Calculations on a surface Mo atom (bonded to H, O and 10 Mo; 1.1 Å below the adsorbate-free surface's top heavy atom) beside reacted GeH4 (split into GeH3 (on Mo) and H (on Mo)) on 0.5 ML O(3-fold hollow)/Mo(110)-(2×1) (adsorbed at a surface density of 0.89 × 10¹⁴ per cm²) with r²SCAN ΔSCF on r²SCAN+rVV10 geometries (remark: its lab check passed, but had no case like this; other products may be lower) yield a binding energy of the Mo 3d5/2 photoemission line (zero at the Fermi level, calibrated using one measured line) of 228.10 eV, a Mo 3d5/2 CLS relative to the substrate component of 0.20 eV, an initial-state contribution to the Mo 3d5/2 core-level shift relative to the substrate peak of 0.28 eV and a Mo 3d5/2 core-level shift from the substrate line (final-state part only) of -0.08 eV.